Simulation summary

Task: estimate the BLYP result for the (010) surface of Ru3Ga2Al (space group Cmmm) (6.3 Å film).
Answer: work function 4.12 eV